{"formula": "BaCo2S3", "sg": "Cmcm, orthorhombic", "case": "Br incorporated on the S sublattice (BrS) (4-fold site), 1 in 12", "xc": "hybrid DFT (HSE06)", "electronic density of states near the Fermi level (within about 0.4 eV) [states/eV per atom]": 0.006, "total spin magnetic moment of the cell [μ_B]": 23, "largest local spin magnetic moment μ_spin [μ_B]": 2.421}
{"formula": "UCuSb2(101) surface", "sg": "P4/nmm, tetragonal", "case": "11.7 Å film", "xc": "rVV10", "remark": "doubtful: it includes the strain energy of another functional's geometry", "E_surf [J/m²]": 0.93}
{"formula": "Cd2B2O5", "sg": "No. 2", "case": "Zn incorporated on the B sublattice (site 1 of 2), 1 in 8", "xc": "MACE-MPA-0+D3(BJ) (machine-learned potential)", "ΔE_sub [eV]": 4.70}
{"formula": "FrY2F7", "sg": "Cmmm, orthorhombic", "case": "S incorporated on the F sublattice (SF) (site 2 of 3), 1 in 21", "xc": "DFT (r2SCAN)", "ΔE_sub [eV]": 5.72}
{"formula": "SrScAs", "sg": "P4/nmm, tetragonal", "case": "neutral Sc-on-As antisite (ScAs), 48-atom cell", "xc": "TM", "electronic density of states near the Fermi level (within about 0.4 eV) [states/eV per atom]": 1.004}
{"formula": "Ru8GeSi7", "sg": "P4/mmm, tetragonal", "case": "neutral missing Si atom (VSi) (site 5 of 5), 32-atom cell", "xc": "MS-B86bl", "electronic density of states near the Fermi level (within about 0.4 eV) [states/eV per atom]": 0.264}
{"formula": "La2AgCu3Al4", "sg": "P-4m2, tetragonal", "case": "neutral missing Al atom (VAl) (site 3 of 3), 30-atom cell", "xc": "HISS", "electronic density of states near the Fermi level (within about 0.4 eV) [states/eV per atom]": 0.483}
{"formula": "Nb5Au2", "sg": "I4/mmm, tetragonal", "case": "neutral missing Nb atom (VNb) (next to 14 Nb), 35-atom cell", "xc": "hybrid DFT (HSE06)", "electronic density of states near the Fermi level (within about 0.4 eV) [states/eV per atom]": 0.727}
{"formula": "TiCoAgAl(110) surface", "sg": "P4mm, tetragonal", "case": "8.0 Å film", "xc": "hybrid DFT (HSE06)", "remark": "doubtful: it includes the strain energy of another functional's geometry", "E_surf [J/m²]": 1.36}
{"formula": "WFePt2", "sg": "P4/mmm", "case": "(110) surface, 3.8 Å film", "xc": "DFT-PBEsol", "electronic density of states near the Fermi level (within about 0.2 eV) [states/eV per atom]": 0.793, "largest local spin magnetic moment μ_spin [μ_B]": 2.987}
{"formula": "Ta2CrFe2Ru", "sg": "C2/m", "xc": "SevenNet-l3i5 (machine-learned potential)", "E_f [eV atom⁻¹]": -0.20}
{"formula": "RuCoAl2", "sg": "P4mm, tetragonal", "case": "Au incorporated on the Co sublattice (AuCo) (site 3 of 3), 1 in 12", "xc": "r2SCAN+rVV10", "electronic density of states near the Fermi level (within about 0.4 eV) [states/eV per atom]": 0.496}
{"formula": "BaPt2Cd4", "sg": "P4_2/mnm, tetragonal", "case": "Li incorporated on the Cd sublattice (LiCd), 1 in 16", "xc": "hybrid DFT (HSE06)", "ΔE_sub [eV]": -0.04}
{"formula": "Ga2S2Te", "sg": "I4_1md, tetragonal", "case": "Rh incorporated on the Ga sublattice (RhGa), 1 in 16", "xc": "HISS", "calculated maximum gap around the Fermi energy [eV]": 2.084, "calculated energy of the lowest unoccupied state relative to the highest occupied state [eV]": 2.084}
{"formula": "BaBr2F8", "sg": "I-4, tetragonal", "xc": "DFT-PBEsol", "calculated maximum gap around the Fermi energy [eV]": 3.370, "calculated energy of the lowest unoccupied state relative to the highest occupied state [eV]": 3.370}
{"formula": "Be2Re", "case": "(10-10)-oriented film, about 11 Å thick, with Hf for the outermost Be", "xc": "DFT-PBEsol", "electronic density of states near the Fermi level (within about 0.2 eV) [states/eV per atom]": 0.497}